First-principles data

Q: What does DD-RSH-CAM give for a B$_{\mathrm{O}}$ center in rutile germanium dioxide?
A: The boron displacement from the lattice site in the +3 charge state is 1.75 Å.